DFT (PBEsol) run on CoAg₃Cu₂Sn₆ [No. 164], +2% uniaxial strain along [11-20] finished: density of states within about 0.4 eV of the Fermi level = 0.461 states/eV per atom, energy relative to the unstrained cell = 1.182 meV/atom, uniaxial stress, positive in tension = 1.085 GPa
r²SCAN+D3(BJ) run on NbTiS₄ [No. 187], +2.25% shear strain between [11-20] and [1-100] finished: density of states within about 0.2 eV of the Fermi level = 0.472 states/eV per atom, energy relative to the unstrained cell = 1.808 meV/atom, shear stress = 1.315 GPa